First-principles data

Q: What does DFT-r2SCAN give for the Y-Sc-Ir-Pd compound YScIrPd (F-43m)?
A: The imaginary part of the interband dielectric function at 3 eV is 7.9 and the imaginary part of the interband dielectric function at 5 eV is 12.

Q: What does DFT-r2SCAN give for the Ta-Nb compound Ta9Nb2 (C2/m)?
A: The imaginary part of the interband dielectric function at 0.5 eV is 23, the imaginary part of the interband dielectric function at 0.75 eV is 8.8, the imaginary part of the interband dielectric function at 1 eV is 7.3, the imaginary part of the interband dielectric function at 1.25 eV is 8.1, the imaginary part of the interband dielectric function at 1.5 eV is 7.8 and the imaginary part of the interband dielectric function at 2 eV is 6.7.